With r2SCAN meta-GGA, we obtain for Ti3ZnC (space group Pm-3m) a bulk modulus of 160 GPa.
Calculations on LiTl2VBr6 (space group P-1, #2) with r²SCAN+U+rVV10 yield an energy of formation of -1.16 eV/atom.
Calculations on Zr3GaN (space group Cmcm, #63) with r2SCAN meta-GGA yield a permittivity at 633 nm (ε1) of 3.1 and a permittivity at 633 nm (ε2) of 18.
With r2SCAN meta-GGA, we obtain for YbFe4Ge2 (space group P4_2/mnm, #136) a net moment of 1.46 μB/atom.